Calculated properties

formula; symmetry; method; magnetic moment per atom [μB per atom]
Ga2CrAlO6; R3; DD-RSH-CAM; 0.30